Simulation summary

AgCd2FeTe4 [Cm] by SevenNet-l3i5 (machine-learned potential) => bulk elastic modulus 28 GPa
TiSnSi2O8 [Pmmm] by GGA-PBEsol => bulk elastic modulus 240 GPa
zinc-blende InAs [F-43m] by GFN1-xTB (tight binding) => bulk elastic modulus 52 GPa [experimental value: bulk modulus 58 GPa (cubic)]
Hg2ZnSTe2 [P3m1] by GGA-PBE => bulk elastic modulus 39 GPa